Computed values

Crystal; Symmetry; System; Functional; Remark; Result
Sc4SnC2Se(11-20) slab; #187; film thickness 6.8 Å; PBEsol; -; density of states within about 0.2 eV of the Fermi level 0.255 states/eV per atom
Ta-V-Fe compound Ta2VFe; #225; (110) slab, film thickness 4.3 Å; r2SCAN; -; density of states within about 0.2 eV of the Fermi level 1.015 states/eV per atom
iridium monoboride (IrB); -; (100) film, thickness of about 8 Å, with substitution of the outermost Ir by Pt; LDA; -; density of states within about 0.2 eV of the Fermi level 0.365 states/eV per atom
Ta-Mo compound Ta3Mo4; #139; -; optB88-vdW; -; density of states within about 0.2 eV of the Fermi level 0.536 states/eV per atom
La2PtAl6Si4 (lanthanum platinum aluminum silicide); #166; (10-11) slab, film thickness 3.6 Å; r2SCAN; doubtful; density of states within about 0.2 eV of the Fermi level 0.537 states/eV per atom
SrCo2GeN; #63; -; vdW-DF3-opt2; -; density of states within about 0.2 eV of the Fermi level 0.516 states/eV per atom
Hf-Co-Sn compound Hf2CoSn; #11; (010) slab, film thickness 5.4 Å; HSE06; -; density of states within about 0.2 eV of the Fermi level 0.435 states/eV per atom
Ti-Mo compound Ti3Mo2; #166; (0001) slab, film thickness 18.3 Å; WC; -; density of states within about 0.2 eV of the Fermi level 1.252 states/eV per atom
Rh-Pt compound Rh3Pt7; #12; (100) slab, film thickness 20.6 Å; r2SCAN; -; density of states within about 0.2 eV of the Fermi level 1.771 states/eV per atom
Hf6AgSb2; P-62m; (10-10) surface, 6.7 Å film; PBEsol; -; density of states within about 0.2 eV of the Fermi level 1.353 states/eV per atom
Y-Rh-Ga-Sn compound Y3RhGa3Sn2; #189; -; r2SCAN; -; density of states within about 0.2 eV of the Fermi level 0.324 states/eV per atom
NbTi2SiC4(11-20) slab; #156; film thickness 8.1 Å; optB88-vdW; -; density of states within about 0.2 eV of the Fermi level 0.357 states/eV per atom
Ti4Mo; P21/m; (010) surface, 4.4 Å film; BEEF-vdW; -; density of states within about 0.2 eV of the Fermi level 1.354 states/eV per atom
Y-Ni-In-Ga compound Y3NiIn2Ga3; #189; (10-10) slab, film thickness 18.4 Å; HISS; -; density of states within about 0.2 eV of the Fermi level 0.349 states/eV per atom
Ru-Co-Al compound Ru3CoAl4; #139; (100) slab, film thickness 8.3 Å; vdW-DF-cx; -; density of states within about 0.2 eV of the Fermi level 0.915 states/eV per atom
Sc-Rh-Ga compound Sc5RhGa4; #123; (101) slab, film thickness 12.9 Å; r2SCAN; doubtful; density of states within about 0.2 eV of the Fermi level 0.512 states/eV per atom
cobalt distannide (CoSn2); #140; (100) slab, film thickness 6.3 Å; r2SCAN+rVV10; -; density of states within about 0.2 eV of the Fermi level 0.701 states/eV per atom
Pt-Ag compound Pt8Ag; #139; -; PBEsol; -; "density of states within about 0.2 eV of the Fermi level 1.162 states/eV per atom; elastic constant C11 262.5 GPa; elastic constant C12 271.6 GPa; elastic constant C13 194.6 GPa; elastic constant C33 483.1 GPa; elastic constant C44 102.3 GPa"
La3Mn2N5 (lanthanum manganese nitride); #71; (100) slab, film thickness 7.2 Å; BEEF-vdW; not the ground state; "density of states within about 0.2 eV of the Fermi level 0.388 states/eV per atom; spin polarisation near the Fermi level 22.65 %; largest spin moment on one atom 2.631 μB"
Au4GaSnSb2 (gold gallium tin antimonide); #139; -; r2SCAN; doubtful; density of states within about 0.2 eV of the Fermi level 0.467 states/eV per atom
Ti-Rh compound TiRh8; #139; (110) slab, film thickness 11.4 Å; HSE06; -; density of states within about 0.2 eV of the Fermi level 0.856 states/eV per atom
Ta2Pd; Fmmm; (001) surface, 12.8 Å film; HSE06; -; density of states within about 0.2 eV of the Fermi level 0.814 states/eV per atom
Ru-Co-Cu-Al compound Ru2CoCuAl4; #99; (110) slab, film thickness 4.2 Å; PBEsol; -; "density of states within about 0.2 eV of the Fermi level 1.066 states/eV per atom; spin polarisation near the Fermi level -21.34 %; largest spin moment on one atom 0.485 μB"
AuGeTe4; -; (100) film, about 10 Å thick (on the ordered crystal's own axes), with Se for the outermost Te; HSE06; doubtful; density of states within about 0.2 eV of the Fermi level 0.373 states/eV per atom
RbNaHgF6 (rubidium sodium mercury fluoride); #149; -; HSEsol; doubtful: the cell's symmetry or starting geometry may have kept it from a lower structure; density of states within about 0.2 eV of the Fermi level 1.177 states/eV per atom
In5P4As; R-3m; (11-20) surface, 5.8 Å film; r2SCAN+SOC; -; density of states within about 0.2 eV of the Fermi level 0.603 states/eV per atom
Sc-Zr-Ni compound Sc2Zr3Ni2; #12; (110) slab, film thickness 9.3 Å; r2SCAN+rVV10; -; density of states within about 0.2 eV of the Fermi level 1.140 states/eV per atom
Au2GeBi2(100) slab; #2; film thickness 7.9 Å; LDA; -; density of states within about 0.2 eV of the Fermi level 0.357 states/eV per atom
W-Mo compound W5Mo; #12; -; r2SCAN; -; density of states within about 0.2 eV of the Fermi level 0.432 states/eV per atom
NbMo6; R-3m; (0001) surface, 12.7 Å film; LDA; -; density of states within about 0.2 eV of the Fermi level 0.952 states/eV per atom
Pd-Au-Bi compound Pd2AuBi4; #166; (10-11) slab, film thickness 3.9 Å; PBEsol; -; density of states within about 0.2 eV of the Fermi level 0.166 states/eV per atom
Fe-Ir-Rh compound FeIr2Rh; #25; (110) slab, film thickness 4.3 Å; LDA+SOC; not the ground state; "density of states within about 0.2 eV of the Fermi level 1.427 states/eV per atom; largest spin moment on one atom 2.567 μB; largest orbital moment on one atom, in size 0.094 μB"